Crystal; Case; Method; Remark; Result
interstitial H near the interface of GeO2 on Ge(001); 4.2 Å into the Ge from interface 1, bonded to 2 Ge at charge +1, bonded to 1 Ge at charge -1; HSE06 hybrid DFT; "one site in one model; a metastable level; this method missed its lab check; includes rebonding"; "vertical level above valence band of Ge (charge +1 to 0) 0.52 eV; relaxation energy after the vertical transition (charge +1 to 0) 0.14 eV; vertical level above valence band of Ge (charge 0 to +1) 0.23 eV; relaxation energy after the vertical transition (charge 0 to +1) 0.15 eV; mass-weighted displacement ΔQ between the charge states (+1/0) 9.6 amu^½ Å"
Ge dangling bond back-bonded to two Ge and one O near the HfO2/Ge(001) interface; 0.3 Å deep in Ge, interface 2, bottom Ge(001)/HfO2 interface; HSE06 hybrid DFT; "one site in one model; one charge is only metastable; this method failed its lab check on Si and SiC"; "vertical level above valence band of Ge (charge +1 to 0) 0.21 eV; relaxation energy after the vertical transition (charge +1 to 0) 0.47 eV; mass-weighted displacement ΔQ between the charge states (+1/0) 5.3 amu^½ Å"